DFT results

[r2SCAN meta-GGA] Y5Rh4Zn (space group P4/mmm): imaginary part of the interband dielectric function at 0.5 eV = 69, imaginary part of the interband dielectric function at 0.75 eV = 58, imaginary part of the interband dielectric function at 1 eV = 34, imaginary part of the interband dielectric function at 1.25 eV = 22, imaginary part of the interband dielectric function at 1.5 eV = 18, imaginary part of the interband dielectric function at 2 eV = 10
[r2SCAN meta-GGA] Sr2Ag3Al4Si (space group P-4m2): imaginary part of the interband dielectric function at 0.5 eV = 68, imaginary part of the interband dielectric function at 0.75 eV = 60, imaginary part of the interband dielectric function at 1 eV = 26, imaginary part of the interband dielectric function at 1.25 eV = 14, imaginary part of the interband dielectric function at 1.5 eV = 10, imaginary part of the interband dielectric function at 2 eV = 19
[r2SCAN meta-GGA] K (space group Im-3m): imaginary part of the interband dielectric function at 0.5 eV = 0.00, imaginary part of the interband dielectric function at 0.75 eV = 0.00, imaginary part of the interband dielectric function at 1 eV = 0.00, imaginary part of the interband dielectric function at 1.25 eV = 0.01, imaginary part of the interband dielectric function at 1.5 eV = 0.02, imaginary part of the interband dielectric function at 2 eV = 0.04
[r2SCAN meta-GGA] Y3IrAgAuIn3 (space group P-6): imaginary part of the interband dielectric function at 0.5 eV = 31, imaginary part of the interband dielectric function at 0.75 eV = 29, imaginary part of the interband dielectric function at 1 eV = 29, imaginary part of the interband dielectric function at 1.25 eV = 30, imaginary part of the interband dielectric function at 1.5 eV = 30, imaginary part of the interband dielectric function at 2 eV = 20
[r2SCAN meta-GGA] Sr4Pt (space group Pm-3m): imaginary part of the interband dielectric function at 0.5 eV = 26, imaginary part of the interband dielectric function at 0.75 eV = 32, imaginary part of the interband dielectric function at 1 eV = 29, imaginary part of the interband dielectric function at 1.25 eV = 24, imaginary part of the interband dielectric function at 1.5 eV = 17, imaginary part of the interband dielectric function at 2 eV = 6.1
[r2SCAN meta-GGA] Ca2NiRh3Sn4 (space group P-4m2): imaginary part of the interband dielectric function at 3 eV = 6.7, imaginary part of the interband dielectric function at 5 eV = 6.3
[r2SCAN meta-GGA] Sc2NbRu5Si2 (space group P4/mbm): imaginary part of the interband dielectric function at 0.5 eV = 16, imaginary part of the interband dielectric function at 0.75 eV = 11, imaginary part of the interband dielectric function at 1 eV = 16, imaginary part of the interband dielectric function at 1.25 eV = 15, imaginary part of the interband dielectric function at 1.5 eV = 19, imaginary part of the interband dielectric function at 2 eV = 22
[r2SCAN meta-GGA] Zr4GaSnN2 (space group P-6m2): imaginary part of the interband dielectric function at 3 eV = 14, imaginary part of the interband dielectric function at 5 eV = 7.5
[r2SCAN meta-GGA] CaCo3B2 (space group P6/mmm): imaginary part of the interband dielectric function at 0.5 eV = 54, imaginary part of the interband dielectric function at 0.75 eV = 28, imaginary part of the interband dielectric function at 1 eV = 15, imaginary part of the interband dielectric function at 1.25 eV = 25, imaginary part of the interband dielectric function at 1.5 eV = 20, imaginary part of the interband dielectric function at 2 eV = 14
[r2SCAN meta-GGA] Ba2Rh3Ge (space group R-3m): imaginary part of the interband dielectric function at 3 eV = 11, imaginary part of the interband dielectric function at 5 eV = 7.1
[r2SCAN meta-GGA] Y2ZnSi2 (space group C2/m): imaginary part of the interband dielectric function at 3 eV = 13, imaginary part of the interband dielectric function at 5 eV = 9.6
[r2SCAN meta-GGA] Mg6HgPb2 (space group P-62m): imaginary part of the interband dielectric function at 3 eV = 17, imaginary part of the interband dielectric function at 5 eV = 2.5
[r2SCAN meta-GGA] BaAu3Si2 (space group C2/m): imaginary part of the interband dielectric function at 0.5 eV = 17, imaginary part of the interband dielectric function at 0.75 eV = 17, imaginary part of the interband dielectric function at 1 eV = 15, imaginary part of the interband dielectric function at 1.25 eV = 21, imaginary part of the interband dielectric function at 1.5 eV = 26, imaginary part of the interband dielectric function at 2 eV = 19
[r2SCAN meta-GGA] ZrTiInN (space group P-3m1): imaginary part of the interband dielectric function at 0.5 eV = 43, imaginary part of the interband dielectric function at 0.75 eV = 37, imaginary part of the interband dielectric function at 1 eV = 30, imaginary part of the interband dielectric function at 1.25 eV = 30, imaginary part of the interband dielectric function at 1.5 eV = 29, imaginary part of the interband dielectric function at 2 eV = 21
[r2SCAN meta-GGA] Fe2CoNi3 (space group Cmmm): imaginary part of the interband dielectric function at 3 eV = 18, imaginary part of the interband dielectric function at 5 eV = 4.7
[r2SCAN meta-GGA] ordered BaZn2In1.5Al0.5 (space group P-4m2): imaginary part of the interband dielectric function at 0.5 eV = 31, imaginary part of the interband dielectric function at 0.75 eV = 22, imaginary part of the interband dielectric function at 1 eV = 22, imaginary part of the interband dielectric function at 1.25 eV = 19, imaginary part of the interband dielectric function at 1.5 eV = 20, imaginary part of the interband dielectric function at 2 eV = 19